Simulation summary

orthorhombic BiNa$_{2}$Rb (Pmmn) by DFT-r2SCAN -> G$_{VRH}$ 6.79 GPa, VRH Young's modulus 17.01 GPa, polycrystalline Poisson's ratio ν (Hill average) 0.252, longitudinal wave velocity of the polycrystalline aggregate 2.365 km s⁻¹, transverse elastic wave velocity in the polycrystal 1.362 km s⁻¹
MgSc2SiO6 (R-3) by DFT-PBEsol -> G$_{VRH}$ 93.01 GPa, VRH Young's modulus 231.9 GPa, C$_{11}$ 337.2 GPa, C$_{12}$ 131.6 GPa, C$_{13}$ 54.53 GPa
tetragonal Pt$_{4}$Zr$_{2}$HfAs$_{4}$ (I$\bar{4}$2m) by PET-OMAD-S (machine-learned potential) -> G$_{VRH}$ 32.66 GPa, VRH Young's modulus 89.31 GPa, C$_{11}$ 136.2 GPa, C$_{12}$ 95.11 GPa, C$_{13}$ 101.7 GPa, C$_{33}$ 142.4 GPa
tetragonal Ni$_{2}$Pt$_{2}$RuSi$_{5}$ (P4mm) by PET-OMat-S (machine-learned potential) -> G$_{VRH}$ 12.89 GPa, VRH Young's modulus 37.77 GPa, C$_{11}$ 206.9 GPa, C$_{12}$ 173.1 GPa, C$_{13}$ 169.5 GPa, C$_{33}$ 219.0 GPa
trigonal Pb$_{2}$Ni$_{2}$LaCa (P$\bar{3}$m1) by MACE-MPA-0 (machine-learned potential) -> G$_{VRH}$ 25.27 GPa, VRH Young's modulus 66.74 GPa, C$_{11}$ 115.0 GPa, C$_{12}$ 77.13 GPa, C$_{13}$ 39.44 GPa, C$_{33}$ 64.39 GPa
Sc5SeS4 (Immm) by PET-OMAD-S (machine-learned potential) -> G$_{VRH}$ 53.70 GPa, VRH Young's modulus 136.4 GPa, polycrystalline Poisson's ratio ν (Hill average) 0.270, longitudinal wave velocity of the polycrystalline aggregate 6.459 km s⁻¹, transverse elastic wave velocity in the polycrystal 3.624 km s⁻¹, θ$_{D}$ from elastic constants 462.1 K
hexagonal CsGeSb (P6$_{3}$mc) by MACE-MPA-0 (machine-learned potential) -> G$_{VRH}$ 18.16 GPa, VRH Young's modulus 46.14 GPa, C$_{11}$ 54.75 GPa, C$_{12}$ 19.51 GPa, C$_{13}$ 21.68 GPa, C$_{33}$ 67.67 GPa
Ca2Ag (I4/mmm) by PET-OMAD-S (machine-learned potential) -> G$_{VRH}$ 13.78 GPa, VRH Young's modulus 35.50 GPa, energy difference ΔE with respect to the I4/mcm phase 25.51 meV atom⁻¹, polycrystalline Poisson's ratio ν (Hill average) 0.288, longitudinal wave velocity of the polycrystalline aggregate 3.634 km s⁻¹, transverse elastic wave velocity in the polycrystal 1.983 km s⁻¹